First-principles data

Compound & System & Method & Remark & Magnetic moment summed over the atomic spheres of the Ga(OH) at 8.73 fs [μB] & Magnetic moment summed over the atomic spheres of the Ga(OH) at 17.73 fs [μB] & Magnetic moment summed over the atomic spheres of the Ga(OH) at 28.23 fs [μB] & Magnetic moment summed over the atomic spheres of the Ga(OH) at 38.73 fs [μB] & Magnetic moment summed over the atomic spheres of the Ga(OH) at 52.23 fs [μB] & Magnetic moment summed over the atomic spheres of the Ga(OH) at 65.73 fs [μB] \\
\hline
rearranged form of amorphous InGaZnO4 with OH & recoil ejection of Ga(OH) from the surface, 16.61 eV of recoil energy imparted along the outward normal to the entire Ga(OH) moiety, attached via 3 Ga–O bonds with its Ga lying 2.48 Å beneath the topmost atom, 1.16 nm² simulation cell, 0 K, single run & r²SCAN molecular dynamics & may be off, as the trajectory didn't conserve energy well; a learned potential made the glass & 0.00 & 0.00 & 0.00 & 0.00 & 0.00 & 0.00 \\